First-principles data

GGA-PBEsol gives Ir2Rh3Al5 (P4/mmm) a density of states within about 0.2 eV of the Fermi level of 0.259 states/eV per atom, a shear modulus (Hill average) of 113.2 GPa, a Young's modulus (Hill average) of 291.1 GPa, an elastic constant C11 of 350.8 GPa, an elastic constant C12 of 166.2 GPa and an elastic constant C13 of 162.1 GPa.
vdW-DF3-opt1 gives Ga₄S₄TeSe (Imm2) a mean electron mass of 0.41 m_e.